First-principles data

We ran transition-state theory on rev-vdW-DF2//r2SCAN+rVV10 (no better than guessing on published processes) on the initial uptake of MoO2Cl2 after the inhibitor phenol (100 Pa; a layer with a one-molecule gap in each cell wherever it stays) on pristine Mo(110) compared with an amorphous Si3N4 surface carrying 4.3 NH2 and 4.3 NH groups per nm² (precursor pressure of 10 Pa) (remark: this method missed its lab check on sticking probabilities; first steps on ideal surfaces, not a film's selectivity; one patch of a glass that a learned potential made; the slab has a lower form; this approach missed its lab check on selectivity; uptake on Mo(110) may be too high) and found that its log10 of the uptake rate on Mo(110) over that on Si3N4 (250 °C) is 2.6.